bilayer GaS, parallel, AbbA/AbbA stacking, under 2 GPa of vertical compressive stress, atomic planes lettered upward, capitals mark anions
functional: rev-vdW-DF2
remark: not checked against measurements
stacking energy (enthalpy) relative to AbbA BccB: 146.37 meV per unit cell
vertical distance between the nearest atomic planes of adjacent layers: 3.440 Å